Simulation summary

Within r2SCAN+rVV10, the etch step (*Si)2(*SiBr)SiBr + HCl(g) → (*Si)2SiBrCl + *SiHBr (HCl breaking the Si-Si dimer bond) on dimerized Si(100)-(2×1) with one terminal Si-Br bond per dimer atom (computational cell spanning 1.18 nm² in the surface plane) (remark: not checked against measurements) is found to have an energy of adsorption before reaction (negative = favourable) of -0.20 eV and an E(product) − E(separated reactants) of 0.43 eV.
Within DFT (r2SCAN), the Σ3 (22-1)/(001)[1-10] asymmetric tilt grain boundary in fcc Al (remark: this method missed its lab check) is found to have an excess energy of the grain boundary per unit area of 0.469 J/m² and a V_exc per unit area of 0.24 Å.
wurtzite AlN with Sc on 8.33% of the cation sites ((0001) film at -3% biaxial strain, one quasi-random Al44Sc4N48 cell, lowest unconstrained path found for polarization reversal in 48 formula units) was studied in DFT (LDA) (remark: not checked against measurements), where its activation barrier for ferroelectric switching equals 94.4 meV per formula unit.
Within LAK on r2SCAN geometries, a Ga atom (bonded to 4 O at 1.83 to 1.87 Å) in amorphous In-Ga-Zn oxide (In:Ga:Zn = 1:3:2) (defect-free, quenched sample 4) (remark: such values missed their lab check; a learned potential made the glass) is found to have a ⁷¹Ga quadrupolar coupling constant C_Q of -12.6 MHz.
a single Ru adatom on the Ir(100) surface was studied in transition-state theory on PBEsol with r2SCAN+rVV10's prefactor (remark: the same calculation in r2SCAN+rVV10 missed its lab check on barriers; the prefactor is assumed, and may be tenfold off), where its k_ex per path, adatom ↔ surface atom (T = 25 °C) equals 0.00051 s⁻¹, its k_ex per path, adatom ↔ surface atom (T = 100 °C) equals 0.76 s⁻¹, its k_ex per path, adatom ↔ surface atom (T = 250 °C) equals 3100 s⁻¹ and its k_ex per path, adatom ↔ surface atom (T = 400 °C) equals 310000 s⁻¹.
The reaction Mo(CO)6 → Mo(CO)5* + CO at a full inhibitor layer of bis(dimethylamino)dimethylsilane (bound by SiMe2(NMe2)2 + H* → SiC4H12N* + C2H7N; 1.8 per nm²) on amorphous Al2O3 with 7.2 OH/nm² (1.11 nm² surface unit cell, gas-phase pressure of 10 Pa) was studied in transition-state theory on rev-vdW-DF2//r2SCAN+rVV10 (remark: not checked against measurements; one patch of a glass that a learned potential made; the slab has a lower form; with estimated vibrations), where its log10(net TOF / s⁻¹) at 150 °C, without competing reactions equals -15.8, its log10(net TOF / s⁻¹) at 250 °C, without competing reactions equals -13.0 and its log10(net TOF / s⁻¹) at 350 °C, without competing reactions equals -11.0.
Within HSE06 on r2SCAN geometries, an O atom (bonded to 1 In, 1 Ga and 1 Zn; 3.94 Å from the defect) at an O vacancy holding two H (charge +2; as one H on metal and a hydroxyl; the missing O was bonded to 2 In, 1 Ga and 1 Zn; nearest metals Zn at 2.0 Å, Ga at 2.1 Å, In at 2.5 Å, In at 2.9 Å and Ga at 3.2 Å) in amorphous In-Ga-Zn oxide (In:Ga:Zn = 1:2:1) (remark: such values missed their lab check; a learned potential made the glass) is found to have a NQCC C_Q for ¹⁷O of 4.85 MHz.
the reaction Rh(C2H4)2(Cp)* + H* → Rh(C2H4)2* + CpH* on Rh(111) was studied in harmonic transition-state theory on RPBE//rev-vdW-DF2 (remark: only an estimate, as no saddle converged), where its log10 of the forward reaction rate per site in s⁻¹ at unit coverages and 200 °C equals 6.6, its log10 of the forward reaction rate per site in s⁻¹ at unit coverages and 300 °C equals 7.8, its log10 of the forward reaction rate per site in s⁻¹ at unit coverages and 400 °C equals 8.6 and its log10 of the reverse rate coefficient in s⁻¹ per surface site at 300 °C, for unit coverages of the reacting species equals 2.0.
Within DD-PBE0 on HSE06 geometries, Zn at the Si position in Si2N2O [No. 36] (Q = 0, S = 1, ~C1) is found to have a total net spin on nitrogen atoms of 1.86 electrons, a total net spin on oxygen atoms of 0.10 electrons, a total net spin on silicon atoms of 0.01 electrons and a total net spin on zinc atoms of 0.03 electrons.
P-4m2 Si3Ge with 7.5×10²⁰ As atoms/cm³ occupying 6.25% of the Ge positions (neutral dopants arranged periodically in an ordered alloy, fixed undoped r2SCAN cell, without spin-orbit interaction) was studied in DFT (r2SCAN) (remark: the same calculation in HSE06 missed its lab check), where its rigid-band conductivity effective mass of the pure host at the same free-electron density equals 0.444 m₀ and its unscreened plasma energy E_p for an equal density of conduction electrons in the frozen band structure of the undoped crystal equals 1.53 eV.
gaseous GaMe2(CH2tBu)⁻ (doublet, anion of: dimethyl(neopentyl)gallium) was studied in ωB97X-D3(BJ) (remark: the ion is at best metastable), where its net atomic charge of gallium in the Hirshfeld scheme equals 0.08 e, its Hirshfeld charge on each CH3 ligand equals -0.34 e, its Hirshfeld charge on the neopentyl ligand equals -0.41 e, its Hirshfeld spin population on the Ga atom equals 0.67, its Hirshfeld spin population on each methyl ligand equals 0.09 and its Hirshfeld spin population on the neopentyl ligand equals 0.15.
Within r2SCAN ΔSCF on r2SCAN+rVV10 geometries, a Cl atom (in Cl4Ta; bonded to Ta; one of 2 alike) of the adsorbed product of the step O-H* + TaCl5 → O-TaCl4* + HCl on hydroxylated (001) face of monoclinic-phase HfO2 bearing 7.6 bridging OH groups per square nanometer (at a coverage of 0.95/nm²) (remark: not checked against measurements; the product may have lower forms) is found to have a Cl 2p3/2 binding energy shift relative to the average over inequivalent Cl atoms bonded to Ta in gas-phase TaCl5 of -2.15 eV, an initial-state part of the Cl 2p3/2 shift (relative to Cl bonded to Ta in gaseous TaCl5, the mean over its unlike such atoms) of -1.18 eV and a final-state (screening) part of the Cl 2p3/2 shift (relative to Cl bonded to Ta in gaseous TaCl5, the mean over its unlike such atoms) of -0.97 eV.
Within hybrid DFT (HSE06), Al at the Ge position in hexagonal GeO2 (most stable configuration of each charge state) (remark: not checked against measurements) is found to have a minimum eigenvalue of the elastic dipole tensor P(q = -1), electron chemical potential at the VBM (positive for a defect that expands the host) of -0.1 eV, an intermediate principal component of the defect elastic dipole in charge state -1, Fermi energy at the valence-band maximum, positive for a defect that expands the host of 0.8 eV and a largest eigenvalue of the defect force-dipole tensor at charge -1, with the Fermi level at the valence band edge (positive when the defect expands the lattice) of 2.0 eV.
Within hybrid DFT (HSE06), interstitial Zr in C [No. 227] (minimum-energy geometry along the jump path) (remark: depends on the cell's size; the same calculation in r2SCAN missed its lab check) is found to have an algebraically smallest eigenvalue of P_ij, the elastic dipole tensor, in the 0 charge state (positive if the crystal expands) of 53.2 eV, a middle principal value of the elastic dipole tensor P_ij at q = 0 (positive = expands the crystal) of 63.2 eV and a highest principal component of the elastic dipole tensor, P_max (charge state 0, positive for expansion of the host) of 123.2 eV.
Within PBE0-D3(BJ)//ωB97X-D3(BJ), the gas-phase abstraction reaction of H atoms with Nb(CH3)3Cl2 to give Nb(CH3)3Cl and HCl (remark: the same calculation in ωB97M-V missed its lab check on activation energies) is found to have a ΔH‡ (298 K, doublet path, vs. separated reactants) of 12.2 kJ/mol.
the first transition state for hydrolysis of the Ge-S bond of the GeS2 cluster model GeH2(OH)-SGeH3 in aqueous solution (3 further explicit waters, in pure water, associative path; at this point: Ge-O forms and 3 H transfers) was studied in ωB97M-V/SMD//B3LYP-D4, where its Wiberg bond order between the central Ge and the leaving S equals 0.47, its IAO-derived charge of the germanium center equals 1.01 e, its IAO partial charge of the leaving sulfur atom equals -0.68 e and its Ge-O WBO (bond being formed) equals 0.52.
Within optB88-vdW//rev-vdW-DF2, CHCHCHCHC* → CHCHCHC* + CH* on Al/Rh-terminated RhAl(110) (remark: not checked against measurements) is found to have a reaction energy with each species adsorbed separately of 0.64 eV.
Within ωB97X-D3(BJ), gaseous SnPhCl3⁻ (doublet, anion of: trichloro(phenyl)tin) is found to have a net atomic charge of tin in the Hirshfeld scheme of 0.35 e, a Hirshfeld charge on the phenyl ligand of -0.30 e, a least positive chlorine partial atomic charge (Hirshfeld) of -0.37 e, a most positive Cl net atomic charge by Hirshfeld partitioning of -0.31 e, a Hirshfeld spin population on the Sn atom of 0.50 and a Hirshfeld spin population on the phenyl ligand of 0.09.
Within ωB97X-D3(BJ), RhCl3 + Zn(C2H5)2 → Rh(C2H5)Cl2 + Zn(C2H5)Cl (gas-phase ligand exchange) (remark: a ground state's spin is unsure) is found to have a S(TS) − S(separated reactants) at 298 K and 1 bar on the singlet spin surface of -168.8 J/(mol K) and a ZPE correction to the singlet barrier height measured from the isolated reactants of 3.4 kJ/mol.
Within HSE06 on r2SCAN geometries, a Zn atom (neighbours O at 1.97, 1.97, 1.99 and 2.01 Å; nearest metal Zn at 2.75 Å; 2.27 Å from the defect) at interstitial H (charge 0; as H on metal; nearest metals Zn at 1.7 Å, In at 2.0 Å, Zn at 2.3 Å, In at 2.8 Å and In at 2.9 Å) in amorphous ternary oxide containing indium and zinc in a mole ratio of 1 to 2 (remark: a learned potential made the glass; the structure isn't a minimum in HSE06; this form is never the stable one in HSE06) is found to have a s-orbital spin population in the atom's PAW sphere of -0.003 electrons, a p-orbital spin population in the atom's PAW sphere of -0.003 electrons and a d-orbital spin population in the atom's PAW sphere of 0.005 electrons.
Within LDA on r2SCAN+rVV10 geometries, lanthanum substituted for hafnium and complexed with one oxygen vacancy at the head-to-tail 90° (011) domain boundary in orthorhombic Hf0.5Zr0.5O2 (space group Pca21) (a twin that exchanges b and c, by the operation (a,c,b), cations ordered in planes that alternate along a, charge +1, defect at (0, 0, 0) and (0.25, -0.25, -0.25) of the non-polar parent's cell, 3-fold O site, one defect per 75 Å² of wall) (remark: not checked against measurements; the periodic cell distorts the wall's potential step; uncorrected for its images' field, which can attract the wall) is found to have an absolute energy difference between the two domains of 0.001 eV.
Within r2SCAN+rVV10, a free-standing (11-20) film of 8 cation layers cut from hexagonal (P-3m1) La2O3 (indexed with a = 3.9 Å, b = 3.9 Å, c = 6.1 Å, no adsorbates) (remark: not checked against measurements; the k-mesh can miss a band edge) is found to have an ionisation energy I (mean of top and bottom faces) of 4.08 eV, an E_vac − E_CBM averaged over both faces of 0.92 eV and a computed bandgap (counting any surface states) of 3.17 eV.
Within ωB97M-V//ωB97X-D3(BJ), the gas-phase dissociative electron attachment e⁻ + AlH2(CF3) → AlH2⁻ + CF3 (remark: not checked against measurements) is found to have a thermochemical threshold E_th(0 K) of 2.41 eV.
Within RPBE//rev-vdW-DF2, the reaction ScCpCl* → ScCl* + (Cp)* on Sc/Si-terminated ScSi(010) (axes c < a < b) (remark: the program warned about an electronic state; a much lower path may exist) is found to have an activation energy (E_a) relative to the adsorbed reactant state of 1.52 eV.
Within ωB97M-V//ωB97X-D3(BJ), the gas-phase dissociation PH2(SMe) → PH(SMe) + H (remark: not checked against measurements) is found to have a ΔE_diss(0 K) of 3.16 eV.
Within r2SCAN+rVV10, the reaction Cu* + 2 CH3COOH(g) → Cu(CH3COO)2(g) + H2(g) at the added Cu atom (originally bonded to 3 Cu) on Cu(111) with an adatom (1.37 nm² cell) (remark: not checked against measurements) is found to have an energy of the overall reaction per atom removed of 0.56 eV.
the aqueous Y(OH)F(H2O)-OY(OH)2(H2O) + HF2⁻ reaction (Y–O cleavage, Y2O3 cluster model) (3 additional explicit H₂O, etchant at 1 mol L⁻¹, path starting with binding of the new group at the metal center) was studied in r2SCAN-D4/SMD//B3LYP-D4 (remark: this method missed its lab check; the change with temperature is unreliable; rough, as its top isn't a saddle; the metal has fewer neighbors than in many solids, so may react far more easily than its film; the metal may hold too few waters; ωB97M-V's barriers on metals are below measured ones; forms with a further bridge, which can be much lower, were left out), where its per-bond log10 TST rate (rate in s⁻¹) for 1 M etchant at T = 80 °C equals 7.4.
Within PBE0-D3(BJ)//ωB97X-D3(BJ), the gas-phase dissociative ionization e⁻ + SnMe3(OAc) → SnMe3⁺ + OAc + 2 e⁻ (remark: not checked against measurements) is found to have a thermochemical threshold E_th(0 K) of 10.22 eV.
the SiHFBr + I⁺ + 2e⁻ channel in the electron ionization of gas-phase SiHFBrI was studied in CCSD(T)//ωB97X-D3(BJ) (remark: not checked against measurements), where its thermochemical threshold E_th(0 K) equals 13.44 eV.
Within r2SCAN+rVV10, a 5-layer stack of BN in Ab Ca Ab Bc Cb stacking (sites labeled bottom to top, uppercase for anions and lowercase for cations) is found to have a distance between neighboring atomic planes at the interface of layers 1 and 2 from the bottom of 3.275 Å, a distance between neighboring atomic planes at the interface of layers 2 and 3 from the bottom of 3.262 Å, a distance between neighboring atomic planes at the interface of layers 3 and 4 from the bottom of 3.265 Å and a distance between neighboring atomic planes at the interface of layers 4 and 5 from the bottom of 3.289 Å.
surface-bound AlFI2 on aluminum-terminated Al3Ta(110) was studied in detailed balance with unit sticking on rev-vdW-DF2 (remark: this method missed its lab check on binding energies), where its log₁₀ of the desorption rate coefficient in s⁻¹ at 200 °C equals -9.8, its log₁₀ of the desorption rate coefficient in s⁻¹ at 300 °C equals -5.0 and its log₁₀ of the desorption rate coefficient in s⁻¹ at 400 °C equals -1.7.
Within r2SCAN on r2SCAN+rVV10 geometries, the Er-for-Li substitution at a (11-20)-plane 180° domain wall in the R3c phase of LiNbO3 (Y-wall, charge state +2, defect site (0.25, 0.25, 0.25) in rhombohedral coordinates of the non-polar reference structure, 82 Å² wall area per defect) (remark: not checked against measurements; uncorrected for its images' field, which can attract the wall) is found to have a domain-wall step barrier through the defect, easier direction of 0.120 eV, an energy barrier for the domain wall to step through the defect in the harder direction of 0.129 eV, an overall DW propagation barrier across the defect site (easier direction) of 0.243 eV and an overall DW propagation barrier across the defect site (harder direction) of 0.244 eV.